Ni3AlAg2Cu9 (Cm) | DFT-LDA (remark: doubtful: it includes the strain energy of another functional's geometry) | alloy formation enthalpy from the R3m parent compounds NiAgCu3 and NiAlCu3: -36.86 meV per atom